At the LDA level, orthorhombic Ir3MnNb2 (space group Cmmm) (magnetic ordering: 120° spiral) (remark: doubtful) shows a relative total energy (ferromagnetic start = 0) of 10.96 meV per Mn atom.